{"compound": "TiHf₄C₅", "space_group": "I4/m", "system": "Ta_Ti center, 1 in every 4 substituted", "method": "optPBE-vdW", "remark": "doubtful: it includes the strain energy of another functional's geometry", "ΔE_sub [eV]": -0.14}